Calculated properties

wurtzite Zn0.67Mg0.33O(0001) capacitor with short-circuited Pt(111) electrodes, 8 cation planes thick, ordered alloy with zigzag chains of the rarer cation, fcc Pt strained to fit the film, abrupt single-domain model, planes counted from the interface that the polarization points away from / r2SCAN+rVV10 (remark: not checked against measurements) / density of states at the Fermi level in cation plane 7: 0.0068 per eV per cation / density of states at the Fermi level in cation plane 8: 0.031 per eV per cation
a shorted capacitor of tetragonal (P4mm) KNbO3 (001) between Pd(001) electrodes, 17 cation planes thick, ending in NbO2, fcc Pd strained to fit the film, abrupt single-domain model, planes counted from the interface that the polarization points away from / r2SCAN+rVV10 (remark: not checked against measurements) / density of states at the Fermi level in cation plane 7: 0.032 per eV per cation / density of states at the Fermi level in cation plane 8: 0.00083 per eV per cation / density of states at the Fermi level in cation plane 9: 0.075 per eV per cation / density of states at the Fermi level in cation plane 10: 0.0017 per eV per cation / density of states at the Fermi level in cation plane 11: 0.15 per eV per cation / density of states at the Fermi level in cation plane 12: 0.0031 per eV per cation
a shorted capacitor of wurtzite AlN (0001) between Al(111) electrodes, 8 cation planes thick, fcc Al strained to fit the film, abrupt single-domain model, planes counted from the interface that the polarization points away from / r2SCAN+rVV10 (remark: not checked against measurements; an electrode reconstructed) / density of states at the Fermi level in cation plane 7: 0.0043 per eV per cation / density of states at the Fermi level in cation plane 8: 0.032 per eV per cation
wurtzite-phase AlN(0001) film with top and bottom IrAl(110) electrodes shorted together, 8 cation planes thick, CsCl-type IrAl strained to fit the film, abrupt single-domain model, planes counted from the interface that the polarization points away from / r2SCAN+rVV10 (remark: not checked against measurements; the electrode is strained by up to 5.8%) / density of states at the Fermi level in cation plane 7: 0.0035 per eV per cation / density of states at the Fermi level in cation plane 8: 0.014 per eV per cation
MFM capacitor of tetragonal (P4mm) KNbO3 (001) with its TiN(001) top and bottom electrodes shorted, 17 cation planes thick, ending in KO, rock-salt TiN strained to fit the film, abrupt single-domain model, polarity named as it started, planes counted from the interface that the polarization points away from / r2SCAN+rVV10 (remark: not checked against measurements; the electrode is strained by up to 6.0%; the film lost most of its polarization as it relaxed) / density of states at the Fermi level in cation plane 7: 0.0077 per eV per cation / density of states at the Fermi level in cation plane 8: 0.74 per eV per cation / density of states at the Fermi level in cation plane 9: 0.012 per eV per cation / density of states at the Fermi level in cation plane 10: 1.0 per eV per cation / density of states at the Fermi level in cation plane 11: 0.012 per eV per cation / density of states at the Fermi level in cation plane 12: 0.81 per eV per cation
W/o-Hf0.5Zr0.5O2/W stack in short circuit ((001)-oriented Pca2_1 film, (110)-oriented metal), 8 cation planes thick, ordered alloy, bcc W strained to fit the film, abrupt single-domain model, polarization counted from cubic fluorite, with 1/2 O added and 1/2 H added for each outermost cation at its top interface, polarized toward the top interface, planes counted from the interface that the polarization points away from / r2SCAN+rVV10 (remark: not checked against measurements) / density of states at the Fermi level in cation plane 7: 0.0050 per eV per cation / density of states at the Fermi level in cation plane 8: 0.071 per eV per cation
tetragonal (P4mm) KNbO3(001) sandwiched between short-circuited Al(001) electrodes, 17 cation planes thick, ending in NbO2, fcc Al strained to fit the film, abrupt single-domain model, planes counted from the interface that the polarization points away from / r2SCAN+rVV10 (remark: not checked against measurements) / density of states at the Fermi level in cation plane 7: 0.18 per eV per cation / density of states at the Fermi level in cation plane 8: 0.0026 per eV per cation / density of states at the Fermi level in cation plane 9: 0.17 per eV per cation / density of states at the Fermi level in cation plane 10: 0.0028 per eV per cation / density of states at the Fermi level in cation plane 11: 0.21 per eV per cation / density of states at the Fermi level in cation plane 12: 0.0035 per eV per cation
(0001)-oriented wurtzite AlN between short-circuited nitrogen-terminated VN(111) electrodes, 8 cation planes thick, rock-salt VN strained to fit the film, abrupt single-domain model, planes counted from the interface that the polarization points away from / r2SCAN+rVV10 (remark: not checked against measurements; the electrode is strained by up to 5.6%; an electrode reconstructed) / density of states at the Fermi level in cation plane 7: 0.0043 per eV per cation / density of states at the Fermi level in cation plane 8: 0.012 per eV per cation
wurtzite Al0.86Sc0.14N(0001) capacitor with short-circuited Cu(111) electrodes, 8 cation planes thick, ordered alloy with zigzag chains of the rarer cation, fcc Cu strained to fit the film, abrupt single-domain model, planes counted from the interface that the polarization points away from / r2SCAN+rVV10 (remark: not checked against measurements) / density of states at the Fermi level in cation plane 7: 0.0049 per eV per cation / density of states at the Fermi level in cation plane 8: 0.028 per eV per cation
tetragonal (P4mm) PbZr0.5Ti0.5O3(001) sandwiched between short-circuited Al(001) electrodes, 17 cation planes thick, ending in PbO, ordered alloy, fcc Al strained to fit the film, abrupt single-domain model, planes counted from the interface that the polarization points away from / r2SCAN+rVV10 (remark: not checked against measurements; an electrode reconstructed) / density of states at the Fermi level in cation plane 7: 1.1e-06 per eV per cation / density of states at the Fermi level in cation plane 8: 4.2e-07 per eV per cation / density of states at the Fermi level in cation plane 9: 3.1e-06 per eV per cation / density of states at the Fermi level in cation plane 10: 3.4e-06 per eV per cation / density of states at the Fermi level in cation plane 11: 2.8e-05 per eV per cation / density of states at the Fermi level in cation plane 12: 4.3e-05 per eV per cation
(0001)-oriented wurtzite Al0.75Sc0.25N between short-circuited silicon-terminated CoSi2(111) electrodes, 8 cation planes thick, ordered alloy with zigzag chains of the rarer cation, fluorite-type CoSi2 strained to fit the film, abrupt single-domain model, planes counted from the interface that the polarization points away from / r2SCAN+rVV10 (remark: not checked against measurements; an electrode reconstructed) / density of states at the Fermi level in cation plane 7: 0.0032 per eV per cation / density of states at the Fermi level in cation plane 8: 0.023 per eV per cation
a shorted capacitor of tetragonal (P4mm) BaTiO3 (001) between Rh-ended RhAl(001) electrodes, 16 cation planes thick, ending in TiO2 below and BaO above, CsCl-type RhAl strained to fit the film, abrupt single-domain model, polarized toward the top interface, planes counted from the interface that the polarization points away from / r2SCAN+rVV10 (remark: not checked against measurements; the electrode is strained by up to 5.7%) / density of states at the Fermi level in cation plane 7: 3.5e-05 per eV per cation / density of states at the Fermi level in cation plane 8: 4.2e-07 per eV per cation / density of states at the Fermi level in cation plane 9: 6.8e-06 per eV per cation / density of states at the Fermi level in cation plane 10: 1.5e-07 per eV per cation / density of states at the Fermi level in cation plane 11: 6.7e-05 per eV per cation / density of states at the Fermi level in cation plane 12: 4.7e-06 per eV per cation
Rh/o-HfO2/Rh stack in short circuit ((001)-oriented Pca2_1 film, (111)-oriented metal), 8 cation planes thick, fcc Rh strained to fit the film, abrupt single-domain model, polarization counted from cubic fluorite, planes counted from the interface that the polarization points away from / r2SCAN+rVV10 (remark: not checked against measurements; the electrode is strained by up to 5.8%) / density of states at the Fermi level in cation plane 7: 0.0060 per eV per cation / density of states at the Fermi level in cation plane 8: 0.084 per eV per cation
a shorted capacitor of wurtzite AlN (0001) between Pt(001) electrodes, 8 cation planes thick, fcc Pt strained to fit the film, abrupt single-domain model, planes counted from the interface that the polarization points away from / r2SCAN+rVV10 (remark: not checked against measurements) / density of states at the Fermi level in cation plane 7: 0.0041 per eV per cation / density of states at the Fermi level in cation plane 8: 0.010 per eV per cation
a shorted capacitor of polar (Pca21) HfO2 (001) between Nb-ended NbN(111) electrodes, 8 cation planes thick, rock-salt NbN strained to fit the film, abrupt single-domain model, polarization counted from cubic fluorite, planes counted from the interface that the polarization points away from / r2SCAN+rVV10 (remark: not checked against measurements) / density of states at the Fermi level in cation plane 7: 0.0072 per eV per cation / density of states at the Fermi level in cation plane 8: 0.16 per eV per cation
Mo/o-Hf0.5Zr0.5O2/Mo stack in short circuit ((001)-oriented Pca2_1 film, (110)-oriented metal), 8 cation planes thick, ordered alloy, bcc Mo strained to fit the film, abrupt single-domain model, polarization counted from cubic fluorite, polarized from bottom to top, with one O vacancy between cation planes 6 and 7 from the bottom, on a site that is fourfold in the bulk, one per 79 Å², neutral cell, planes counted from the interface that the polarization points away from / r2SCAN+rVV10 (remark: not checked against measurements) / density of states at the Fermi level in cation plane 7: 0.0078 per eV per cation / density of states at the Fermi level in cation plane 8: 0.16 per eV per cation
Nb/o-ZrO2/Nb stack in short circuit ((001)-oriented Pca2_1 film, (110)-oriented metal), 8 cation planes thick, bcc Nb strained to fit the film, abrupt single-domain model, polarization counted from cubic fluorite, planes counted from the interface that the polarization points away from / r2SCAN+rVV10 (remark: not checked against measurements) / density of states at the Fermi level in cation plane 7: 0.036 per eV per cation / density of states at the Fermi level in cation plane 8: 0.25 per eV per cation
(0001)-oriented wurtzite GaN between short-circuited niobium-terminated NbN(111) electrodes, 8 cation planes thick, rock-salt NbN strained to fit the film, single domain, planes counted from the interface that the polarization points away from / r2SCAN+rVV10 (remark: not checked against measurements; an interface reacted) / density of states at the Fermi level in cation plane 7: 0.046 per eV per cation / density of states at the Fermi level in cation plane 8: 0.16 per eV per cation
wurtzite Al0.75Sc0.25N(0001) capacitor with short-circuited Ni(111) electrodes, 8 cation planes thick, ordered alloy with zigzag chains of the rarer cation, fcc Ni strained to fit the film, abrupt single-domain model, planes counted from the interface that the polarization points away from / r2SCAN+rVV10 (remark: not checked against measurements) / density of states at the Fermi level in cation plane 7: 0.0058 per eV per cation / density of states at the Fermi level in cation plane 8: 0.019 per eV per cation